First-principles data

| compound | case | functional | remark | ²⁹Si Fermi contact term [MHz] | A_dip(²⁹Si) (A∥ = A_iso + 2A_dip) [MHz] |
|---|---|---|---|---|---|
| diamond cubic Si | substitutional indium atom next to a substitutional zinc atom, charge 0, spin 1/2, about Cs symmetry, nucleus: Si with 4 Si at 2.35 to 2.36 Å, 3.79 Å from the atom with the most spin, mean of 2 alike | DD-PBE0 on HSE06 geometries | the cell is far too small for this state; the isotropic part lacks core polarization | -3.61 | -2.87 |